First-principles data

* rhombohedral BaNiSn2 [R-3m]: DFT-r2SCAN unscreened free-carrier plasma energy ħω_p 3.99 eV, lowest bare plasma energy over all polarisations 2.79 eV, lowest plasmon frequency 11.39 eV, opaque-surface solar absorptance α_sol 54 %, luminous transmittance T_lum for a 10 nm thin film 40 %, width of the hyperbolic frequency range 0.00 eV
* Pd3Cu7 [C2/m]: DFT-r2SCAN unscreened free-carrier plasma energy ħω_p 6.26 eV, lowest bare plasma energy over all polarisations 5.81 eV, localised surface plasmon Q factor (−ε1/ε2) for 633 nm light 0.64, opaque-surface solar absorptance α_sol 32 %, luminous transmittance T_lum for a 10 nm thin film 29 %, width of the hyperbolic frequency range 0.00 eV
* monoclinic Sr3Ir4Zn2 [C2/m]: DFT-r2SCAN unscreened free-carrier plasma energy ħω_p 2.23 eV, lowest bare plasma energy over all polarisations 1.52 eV, lowest plasmon frequency 11.25 eV, opaque-surface solar absorptance α_sol 53 %, luminous transmittance T_lum for a 10 nm thin film 29 %, width of the hyperbolic frequency range 0.00 eV
* monoclinic Pd4Cu5Au2 [C2/m]: DFT-r2SCAN unscreened free-carrier plasma energy ħω_p 5.65 eV, lowest bare plasma energy over all polarisations 5.18 eV, localised surface plasmon Q factor (−ε1/ε2) for 633 nm light 0.55, opaque-surface solar absorptance α_sol 33 %, luminous transmittance T_lum for a 10 nm thin film 28 %, width of the hyperbolic frequency range 0.00 eV
* rock-salt cerium nitride: DFT-r2SCAN unscreened free-carrier plasma energy ħω_p 3.29 eV, lowest plasmon frequency 12.80 eV, opaque-surface solar absorptance α_sol 64 %, luminous transmittance T_lum for a 10 nm thin film 54 %, avg. Im ε_inter for λ from 800 to 2500 nm 10
* orthorhombic BaAu3In3 [Pmmn]: DFT-r2SCAN unscreened free-carrier plasma energy ħω_p 4.40 eV, lowest bare plasma energy over all polarisations 3.89 eV, lowest plasmon frequency 10.66 eV, localised surface plasmon Q factor (−ε1/ε2) for 633 nm light 0.64, opaque-surface solar absorptance α_sol 32 %, luminous transmittance T_lum for a 10 nm thin film 28 %
* tetragonal HfZrMoRh [P4mm]: DFT-r2SCAN unscreened free-carrier plasma energy ħω_p 4.51 eV, lowest bare plasma energy over all polarisations 4.22 eV, lowest plasmon frequency 12.51 eV, localised surface plasmon Q factor (−ε1/ε2) for 633 nm light 0.10, opaque-surface solar absorptance α_sol 39 %, luminous transmittance T_lum for a 10 nm thin film 24 %
* rhombohedral Hf2ZnC [R3m]: DFT-r2SCAN unscreened free-carrier plasma energy ħω_p 3.98 eV, lowest bare plasma energy over all polarisations 2.54 eV, lowest plasmon frequency 17.06 eV, localised surface plasmon Q factor (−ε1/ε2) for 633 nm light 0.30, opaque-surface solar absorptance α_sol 46 %, luminous transmittance T_lum for a 10 nm thin film 42 %
* orthorhombic RbCH4 [Pnma]: r²SCAN+rVV10 unscreened free-carrier plasma energy ħω_p 2.61 eV, lowest bare plasma energy over all polarisations 0.75 eV, lowest plasmon frequency 2.46 eV, interband absorption edge 12.23 eV, transparency window width above the plasmon energy 9.77 eV, localised surface plasmon Q factor (−ε1/ε2) for 633 nm light 4.5
* orthorhombic Y2InPb3 [Cmmm]: DFT-r2SCAN unscreened free-carrier plasma energy ħω_p 4.78 eV, lowest bare plasma energy over all polarisations 4.60 eV, lowest plasmon frequency 13.06 eV, localised surface plasmon Q factor (−ε1/ε2) for 633 nm light 0.36, opaque-surface solar absorptance α_sol 33 %, luminous transmittance T_lum for a 10 nm thin film 22 %
* orthorhombic Ba2Rh5Ge4 [Fmmm]: DFT-r2SCAN unscreened free-carrier plasma energy ħω_p 3.09 eV, lowest bare plasma energy over all polarisations 1.92 eV, lowest plasmon frequency 12.01 eV, opaque-surface solar absorptance α_sol 47 %, luminous transmittance T_lum for a 10 nm thin film 36 %, width of the hyperbolic frequency range 0.00 eV
* YRhAl [Pnma]: DFT-r2SCAN unscreened free-carrier plasma energy ħω_p 3.66 eV, lowest bare plasma energy over all polarisations 2.05 eV, lowest plasmon frequency 14.66 eV, opaque-surface solar absorptance α_sol 40 %, luminous transmittance T_lum for a 10 nm thin film 24 %, width of the hyperbolic frequency range 0.00 eV
* orthorhombic Sr3Pd4In4 [Immm]: DFT-r2SCAN unscreened free-carrier plasma energy ħω_p 3.98 eV, lowest bare plasma energy over all polarisations 3.45 eV, lowest plasmon frequency 11.04 eV, localised surface plasmon Q factor (−ε1/ε2) for 633 nm light 0.72, opaque-surface solar absorptance α_sol 38 %, luminous transmittance T_lum for a 10 nm thin film 39 %
* orthorhombic TaCuSi [Imma]: DFT-r2SCAN unscreened free-carrier plasma energy ħω_p 2.67 eV, lowest bare plasma energy over all polarisations 2.48 eV, lowest plasmon frequency 20.10 eV, opaque-surface solar absorptance α_sol 45 %, luminous transmittance T_lum for a 10 nm thin film 20 %, width of the hyperbolic frequency range 0.00 eV
* tetragonal TaCuGe2 [P4/nmm]: DFT-r2SCAN unscreened free-carrier plasma energy ħω_p 2.27 eV, lowest bare plasma energy over all polarisations 1.76 eV, lowest plasmon frequency 19.18 eV, opaque-surface solar absorptance α_sol 45 %, luminous transmittance T_lum for a 10 nm thin film 16 %, width of the hyperbolic frequency range 0.00 eV
* orthorhombic TaFeNiPt [Pmmm]: DFT-r2SCAN unscreened free-carrier plasma energy ħω_p 3.43 eV, lowest bare plasma energy over all polarisations 2.39 eV, lowest plasmon frequency 16.05 eV, opaque-surface solar absorptance α_sol 40 %, luminous transmittance T_lum for a 10 nm thin film 15 %, width of the hyperbolic frequency range 0.00 eV